Simulation summary

Calculations on K4TeO4 (space group P-1) with HSE06 hybrid DFT yield a theoretical direct band gap of 3.15 eV.

Calculations on Nd2GeBr2 (space group P-3m1) with HSE06+D3 (remark: 4f levels left out) yield a theoretical direct band gap of 0.66 eV and a theoretical band gap in the presence of spin-orbit coupling of 0.28 eV.

With HSE06 hybrid DFT, we obtain for TlAgS (space group No. 62) a theoretical direct band gap of 1.07 eV.

With HSE06 hybrid DFT, we obtain for pseudocubic Si3P4 (space group P-43m) a theoretical direct band gap of 1.09 eV.

Calculations on Tl3VO4 (space group No. 44) with HSE06 hybrid DFT yield a theoretical direct band gap of 3.58 eV.

With r2SCAN meta-GGA, we obtain for Ce2ThO6 (space group Immm) a theoretical direct band gap of 2.20 eV.

With HSE06 hybrid DFT, we obtain for CaB4 (space group No. 62) a theoretical direct band gap of 0.98 eV.

With HSE06 hybrid DFT, we obtain for ZnIn2SnO6 (space group No. 146) a theoretical direct band gap of 3.07 eV, a theoretical band gap in the presence of spin-orbit coupling of 3.04 eV, a ρ of 7.03 g/cc and a formation energy ΔEcp relative to the most competing phases of 45 meV per atom.

Calculations on Sc2OSe2 (space group No. 62) with HSE06 hybrid DFT yield a theoretical direct band gap of 2.11 eV.

Calculations on Nb3Sb2Te5 (space group No. 217) with HSE06 hybrid DFT yield a theoretical direct band gap of 1.49 eV.

With HSE06 hybrid DFT, we obtain for Rb2InGe4As7 (space group No. 8) a theoretical direct band gap of 0.12 eV.

With HSE06 hybrid DFT, we obtain for BaCa2MgSi2O8 (space group P-3) a theoretical direct band gap of 7.13 eV.

Calculations on CuIn2AsTe2 (space group No. 119) with HSE06 hybrid DFT yield a theoretical direct band gap of 0.60 eV, a theoretical band gap in the presence of spin-orbit coupling of 0.41 eV, a ρ of 5.78 g/cc and a formation energy ΔEcp relative to the most competing phases of 3 meV per atom.

Calculations on ordered Cs0.75K0.25S (space group No. 71) with HSE06 hybrid DFT yield a theoretical direct band gap of 2.57 eV.

Calculations on LiH (space group Fm-3m) with HSE06 hybrid DFT yield a theoretical direct band gap of 3.97 eV.

With HSE06 hybrid DFT, we obtain for Dy2(CN2)3 (space group No. 12) (remark: 4f levels left out) a theoretical direct band gap of 3.80 eV and a theoretical band gap in the presence of spin-orbit coupling of 3.57 eV.

With HSEsol, we obtain for PbLa2Br2 (space group No. 164) a theoretical direct band gap of 0.79 eV, a theoretical band gap in the presence of spin-orbit coupling of 0.14 eV, a ρ of 6.04 g/cc and a formation energy ΔEcp relative to the most competing phases of 22 meV per atom.

Calculations on Na5P3O10·6H2O (space group No. 2) with HSE06 hybrid DFT yield a theoretical direct band gap of 6.45 eV.

Calculations on CaZn2As2 (space group No. 164) with HSE06 hybrid DFT yield a theoretical direct band gap of 1.32 eV and a theoretical band gap in the presence of spin-orbit coupling of 1.19 eV.

With HSE06 hybrid DFT, we obtain for Cu2SiSeS2 (space group No. 44) a theoretical direct band gap of 1.35 eV, a ρ of 4.36 g/cc and a formation energy ΔEcp relative to the most competing phases of 7 meV per atom.

With HSE06 hybrid DFT, we obtain for Tl2BaSnTe4 (space group No. 121) a theoretical direct band gap of 1.17 eV.

Calculations on AgPS (space group No. 62) with HSE06 hybrid DFT yield a theoretical direct band gap of 1.04 eV and a theoretical band gap in the presence of spin-orbit coupling of 0.86 eV.

With HSE06 hybrid DFT, we obtain for Pd(HF2)F4 (space group No. 15) a theoretical direct band gap of 1.85 eV.

With HSE06 hybrid DFT, we obtain for zincblende AlAs a theoretical direct band gap of 2.87 eV. Measurements on it find a smallest direct gap of 3.02 eV (zincblende, 300 K).

Calculations on ZnNiSi2O6 (space group No. 15) with HSE06 hybrid DFT yield a theoretical direct band gap of 5.26 eV.

With HSE06 hybrid DFT, we obtain for Sm2(CN2)3 (space group C2/m) (remark: 4f levels left out) a theoretical direct band gap of 3.72 eV.

Calculations on Mg2ZnS3 (space group No. 9) with HSE06 hybrid DFT yield a theoretical direct band gap of 4.07 eV, a ρ of 2.67 g/cc and a formation energy ΔEcp relative to the most competing phases of 22 meV per atom.

With HSE06 hybrid DFT, we obtain for Ag2HgGeS4 (space group Pc) a theoretical direct band gap of 1.56 eV.

Calculations on Ag2HgSnTe2S2 (space group No. 5) with HSE06 hybrid DFT yield a theoretical direct band gap of 0.65 eV.

With HSE06 hybrid DFT, we obtain for ordered AgIn0.5Ga0.5S2 (space group No. 82) a theoretical direct band gap of 1.85 eV, a ρ of 4.71 g/cc and a formation energy ΔEcp relative to the most competing phases of 0 meV per atom.

Calculations on ZnAl2GeN4 (space group I-42m) with r2SCAN meta-GGA yield a theoretical direct band gap of 3.31 eV.

Calculations on Te2O5 (space group No. 4) with HSE06 hybrid DFT yield a theoretical direct band gap of 3.37 eV.